crystal, system, method, remark, result
clean ruthenium (0001) surface, "reaction Cu(dmap)2 → Cu(dmap)* + dmap* (Cu(dmap)2 = bis(1-dimethylamino-2-propoxo)copper), 1.57 nm² of surface per supercell", r²SCAN+rVV10, not checked against measurements, "reaction energy (from the separated reactants to the adsorbed products, with the surface annealed) -4.75 eV"
OH-terminated amorphous Al2O3 (7.2 OH nm⁻²), "reaction MoCl5 → MoCl4* + Cl* at a full inhibitor layer of 1,2-ethanedithiol (bound by ethanedithiol + OH* → C2H5S2* + H2O; 2.7 per nm²), 1.11 nm² of surface per supercell", HSE06-D3(BJ)//r²SCAN+rVV10, not checked against measurements; one patch of a glass that a learned potential made; the slab has a lower form, reaction energy (from the separated reactants to the adsorbed products) -0.51 eV
hydroxylated h-La2O3(0001) with 10.0 OH nm⁻², "reaction MoCl5 → MoCl4* + Cl*, 1.20 nm² of surface per supercell", optB88-vdW//r²SCAN+rVV10, "not checked against measurements; other bonds change too; the slab has a lower form; the surface has many forms, and lower ones may exist", reaction energy (from the separated reactants to the adsorbed products) -4.13 eV
clean TiN(100) surface, "reaction Ru(tmm)(CO)3 → Ru(tmm)(CO)2* + CO* (Ru(tmm)(CO)3 = tricarbonyl(trimethylenemethane)ruthenium) at a full inhibitor layer of pinacolborane (bound by HBpin → HBpin*; 2.2 per nm²), less one molecule per cell,, 1.78 nm² of surface per supercell", optB88-vdW//r²SCAN+rVV10, "not checked against measurements; its electronic state is in doubt; the inhibitors move aside, over an unknown barrier", reaction energy (from the separated reactants to the adsorbed products) -1.52 eV